Mo on Si's site in WSi2 (I4/mmm) (rich limits set by the pure elements or spontaneous vacancies, ignoring other compounds) was studied in optB86b-vdW on r2SCAN geometries (remark: not checked against measurements; may not be converged with the cell's size), where its solution energy (W-rich, Mo from bulk Mo) equals 3.03 eV and its solution energy (Si-rich, Mo from bulk Mo) equals 3.49 eV.

Within r2SCAN+rVV10, HfCl4 on unpassivated IrO2(110) (coverage 0.83 per nm², reacted: split into HfCl3 (on Ir and O) and Cl (on Ir), 1 Hf-Cl bond opened) (remark: this method missed its lab check; the thin slab distorts; other products may be lower) is found to have a reactive adsorption energy from the gas (negative if exothermic) of -5.91 eV.

Within DFT-r2SCAN, an O atom (bonded to 2 In and 1 Ga; 3.16 Å from the defect) at an O vacancy holding two H (charge +2; as one H on metal and a hydroxyl; the missing O was bonded to 1 In, 1 Ga and 1 Zn; nearest metals Zn at 1.9 Å, Ga at 2.0 Å, In at 2.5 Å, Ga at 2.7 Å and Ga at 3.1 Å) in non-crystalline InGaZnO4 (remark: not checked against measurements; a learned potential made the glass; without the cell's charged background, about 0.2 eV higher per unit of positive charge; with the core hole its sign may differ) is found to have an initial-state O 1s binding-energy shift (relative to its element's mean in the defect-free film) of 0.06 eV and an initial-state O 1s binding-energy shift (relative to the same atom without the defect) of 0.12 eV.

Within RPBE, an O vacancy near the SiO2/Si(001) interface (model 2) (5.0 Å into the amorphous SiO2 from interface 1, total charge 0, reaction: Si-Si + H2O → Si-OH + H-Si) (remark: one path at one site in one model; may include a change elsewhere in the stack; not checked against measurements) is found to have an energy of the initial state relative to the neutral site alone and H2O in the gas of 0.00 eV, an energy of the transition state relative to the neutral site alone and H2O in the gas of 1.47 eV and an energy of the final state relative to the neutral site alone and H2O in the gas of -1.11 eV.

Within r2SCAN+rVV10, a free-standing rutile (P42/mnm) SnO2(100) slab with 6 cation layers (double-sided adsorption, 1 NH3 per side per (2×1) cell of 30 Å²) (remark: not checked against measurements) is found to have an effective coordination number in cation layer 1 (counted from the surface, mean of both faces) of 5.4, an effective coordination number in cation layer 2 (counted from the surface, mean of both faces) of 6.0 and an effective coordination number in cation layer 3 (counted from the surface, mean of both faces) of 6.0.

Within r2SCAN with semicore states, an O atom (bonded to 2 In and 1 Ga at 1.87 to 2.12 Å) in amorphous InGaZnO_x (In/Ga/Zn molar ratio 4/1/1) (defect-free, melt-quenched sample 3) (remark: such values missed their lab check; a learned potential made the glass) is found to have a quadrupole coupling C_Q of ¹⁷O of 5.40 MHz.

Within HSE06 on r2SCAN geometries, an O atom (bonded to 3 In and 1 Zn; 3.09 Å from the defect) at an O vacancy holding two H (charge +2; as one H on metal and a hydroxyl; the missing O was bonded to 3 In and 1 Zn; nearest metals Zn at 1.9 Å, In at 2.0 Å, In at 2.3 Å, In at 2.9 Å and Zn at 3.7 Å) in amorphous In-Ga-Zn oxide (In:Ga:Zn = 1:1:2) (remark: such values missed their lab check; a learned potential made the glass) is found to have a quadrupole coupling C_Q of ¹⁷O of -2.42 MHz.

Hf0.5Zr0.5O2 in the polar orthorhombic Pca2_1 structure with Al replacing 3.12% and Y replacing 3.12% of the cations, charge-balanced by vacancies on 1.56% of the O sites (no applied stress, one quasirandom Hf15Zr15AlYO63 supercell, single-domain homogeneous reversal, Pbcm-mediated, O crossing from one side of the cation planes to the other) was studied in HSE06 on r2SCAN+rVV10 geometries, where its theoretical band gap (at the transition state) equals 5.14 eV.

The reaction RuO4 → RuO3* + O* at a full inhibitor layer of ethanethiol (bound by EtSH → C2H5S* + ½ H2; 5.0 per nm²) on bare TiN(100) slab (1.78 nm² surface unit cell) was studied in r2SCAN+rVV10 (remark: not checked against measurements; other bonds change too; the inhibitors move aside, over an unknown barrier), where its reaction energy (from the separated reactants to the adsorbed products) equals -5.26 eV.

The reaction MoO2Br* + H2 → MoHO2* + HBr on amorphous Si3N4 slab with NH2 and NH densities of 4.3 and 4.3 nm⁻² bearing the N-MoO2Br* species left when MoO2Br2 reacts with N-H* and gives off HBr (1.16 nm² surface unit cell) was studied in rev-vdW-DF2//r2SCAN+rVV10 (remark: not checked against measurements; its edge-sharing tetrahedra may be unusually reactive; one patch of a glass that a learned potential made; the adsorbed by-product has given its proton to another atom; the precursor's own reaction is doubtful; the slab has a lower form), where its reaction energy (from the separated reactants to the adsorbed products) equals 0.57 eV and its desorption energy of the gaseous product equals 0.79 eV.

Within r2SCAN+rVV10, Ta(NMe2)5 adsorbed on AlN(0001), with NH2 on three in four of the top Al atoms and NH3 on the rest (coverage 1.00 per nm², intact) (remark: the slab has an unscreened polarization field) is found to have a shortest nonbonded distance from adsorbate H to surface H of 2.19 Å, a largest change in Ta-N bond length on adsorption of 0.019 Å and a largest change in C-N bond length on adsorption of 0.011 Å.

Mo((CH3)3CN)2(HN(CH3)2)(N(CH3)2)N adsorbed on Mo/N-terminated β-Mo2N(001) was studied in RPBE//rev-vdW-DF2 (remark: the same calculation in rev-vdW-DF2 missed its lab check), where its formation energy (against Mo(s), CH4(g), NH3(g) and H2(g)) equals 12.85 eV.